Formula & Symmetry & Case & Functional & Electronic DOS in a window of about ±0.2 eV centered on the Fermi energy [states/eV per atom] \\
\hline
WHfS$_{4}$ & - & ultrathin sheet, using the WMoS$_{4}$ cell parameters & PW91 & 0.475 \\
rocksalt TiC & - & - & optB86b-vdW & 0.149 \\
WTi3Si2Ta2 & Pm & - & WC & 1.219 \\
CaY2Ge2 & P4/mbm & - & DFT (PBE) & 0.397 \\